Calculated properties

MnO6Sn2 (P42/mnm) (calculated at 300 K) was studied in r2SCAN+U, where its a-axis κph within one 100 nm crystallite equals 15 W/m-K, its grain-interior phonon thermal conductivity parallel to b at 100 nm grain size equals 15 W/m-K and its phonon thermal conductivity in the c direction inside one 100 nm grain equals 14 W/m-K. Within r2SCAN with spin–orbit coupling, electrons in the conduction band of Al2O7Rb2Sb2 (P-3m1) is found to have a thermopower S with 1e+18 carriers/cm³ at 300 K of -518 uV/K, a thermopower S with 1e+19 carriers/cm³ at 300 K of -322 uV/K, a thermopower S with 1e+20 carriers/cm³ at 300 K of -145 uV/K and a thermopower S with 1e+21 carriers/cm³ at 300 K of -42 uV/K. Within DFT-r2SCAN, D023-Ga3Zr is found to have a ħΩ_p of 4.9 eV, a ⟨v_F²⟩^(1/2) of 0.87 ×10⁶ m/s, a logarithmic moment ωln of the Eliashberg function of 16 meV, a ħω̄_2 of 18 meV, a λ⟨(ħω)²⟩ of 92 meV² and a phonon energy at which the cumulative electron-phonon coupling λ(ω) reaches half its total of 17 meV. Within DFT-r2SCAN, KNbS2 (P63/mmc) (calculated at 600 K) is found to have a κ_lat of 5.6 W/m-K, a lattice thermal conductivity without isotope scattering of 5.6 W/m-K, a phonon thermal conductivity for a grain size of 100 nm of 4.3 W/m-K, a lattice thermal diffusivity αL of 2.8 mm²/s, a volumetric heat capacity at constant volume of 1.99 MJ/(m³ K) and a heat-capacity-weighted anharmonic linewidth (% of frequency) of 1.7. Within DFT-r2SCAN, Mg7N6Si (Ibam) (calculated at 300 K) is found to have a median MFP of heat-carrying phonons of 51 nm, a median speed of heat-carrying phonons of 5.2 km/s and a median phonon scattering time for heat-carrying modes of 9.1 ps. The S 2p core level of Ta2Ni3S8 (Pbam) (reference: 2H-TaS2, in space group 194) was studied in DFT-r2SCAN, where its EB referred to the valence-band maximum (VBM) equals 161.06 eV, its shift in binding energy equals 0.25 eV, its initial-state contribution to the core-level shift equals 0.15 eV and its final-state screening contribution to the chemical shift equals 0.10 eV. CaLiMgN3Si (C2/m) (calculated at 300 K) was studied in DFT-r2SCAN, where its frequency at which the normalised accumulated lattice thermal conductivity reaches 50% equals 96 1/cm and its frequency at which the normalised accumulated lattice thermal conductivity reaches 90% equals 340 1/cm. CrNO5Ta2 (Pmn21) was studied in r2SCAN+U and HSE06 (remark: signs depend on the cell's orientation), where its piezoelectric coefficient d15 equals -13.1 pC/N, its piezoelectric coefficient d24 equals -5.1 pC/N, its piezoelectric coefficient d31 equals -0.9 pC/N, its piezoelectric coefficient d32 equals 0.2 pC/N and its piezoelectric coefficient d33 equals -1.6 pC/N. Within r2SCAN+rVV10, Bi3Ni (Pnma) is found to have a r.m.s. amplitude of vibration of nickel parallel to the a axis at 298 K of 0.129 angstrom, a b-axis RMS displacement of Ni at 298 K of 0.105 angstrom, a u_rms,∥c(Ni, 298 K) of 0.128 angstrom, a r.m.s. amplitude of vibration of bismuth parallel to the a axis at 298 K of 0.144 angstrom, a b-axis RMS displacement of Bi at 298 K of 0.143 angstrom and a u_rms,∥c(Bi, 298 K) of 0.141 angstrom. Br4NbOTl (C2) was studied in r2SCAN+rVV10 and r2SCAN (remark: signs depend on the cell's orientation), where its piezoelectric stress constant (e14) equals -0.04 C/m2, its piezoelectric stress constant (e16) equals 0.04 C/m2, its piezoelectric stress constant (e21) equals 0.02 C/m2, its piezoelectric stress constant (e22) equals 1.34 C/m2, its piezoelectric stress constant (e23) equals 0.05 C/m2 and its piezoelectric stress constant (e25) equals -0.01 C/m2. L12 CoPt3 (calculated at 300 K) was studied in DFT-r2SCAN, where its cubic anharmonicity of the forces at classical thermal amplitudes as a percentage of the harmonic term equals 16, its four-phonon percentage of the total scattering rate of heat-carrying phonons equals 7 and its percentage of κ_lat carried by phonon coherences equals 2. CuKO4P (Cmce) was studied in r2SCAN and HSE06, where its largest ωLO among the polar modes equals 1206 1/cm. Within DFT-r2SCAN, CaMn2NP (Cmcm) (calculated at 300 K) is found to have a median MFP of heat-carrying phonons of 40 nm, a median speed of heat-carrying phonons of 3.5 km/s and a median phonon scattering time for heat-carrying modes of 11 ps. Within DFT-r2SCAN, gamma-TeO2 (P212121) is found to have a wavenumber of the most intense infrared band of 615 1/cm, an absolute infrared intensity of the most intense band of 491 km/mol, a total infrared absorption intensity of 3106 km/mol and a largest ωLO among the polar modes of 818 1/cm. Within r2SCAN and r2SCAN+rVV10, defect chalcopyrite CdGa2Se4 (remark: signs depend on the cell's orientation) is found to have a lattice-mediated part of the Pockels coefficient r41 of 0.81 pm/V, a lattice-mediated part of the Pockels coefficient r63 of 0.09 pm/V, a lattice-mediated part of the Pockels coefficient r13 of 0.05 pm/V and a lattice-mediated part of the Pockels coefficient r51 of -0.01 pm/V. As3Ca2CuZn2 (P63/mmc) was studied in DFT-r2SCAN, where its static εr equals 19.